DFT results

monoclinic Sr6GeN2(110) surface [#12], 9.5 Å film | PET-OMat-S (machine-learned potential) | γ_surf: 0.23 J/m^2
monoclinic KAlTi2O6(110) surface [#15], 13.5 Å film | r2SCAN meta-GGA | γ_surf: 0.73 J/m^2
orthorhombic Sc2Ag2Al(110) surface [#65], 12.6 Å film | DFT (PBEsol) | γ_surf: 1.61 J/m^2
tetragonal TiCo3(100) surface [#139], 7.1 Å film | MEAM (force field) | γ_surf: 2.62 J/m^2
Nb3B2 [P4/mbm], (101) surface, 5.8 Å film | BEEF-vdW (remark: doubtful: it includes the strain energy of another functional's geometry) | γ_surf: 3.44 J/m^2
orthorhombic InAlAsSb(100) surface [#59], 7.5 Å film | DFT (PBEsol) | γ_surf: 0.47 J/m^2
tetragonal MgYSn2(100) surface [#139], 9.0 Å film | r2SCAN meta-GGA | γ_surf: 0.71 J/m^2
half-Heusler YbPtSb(110) surface, 6.9 Å film | HSE06 hybrid DFT (remark: doubtful: it includes the strain energy of another functional's geometry) | γ_surf: 0.82 J/m^2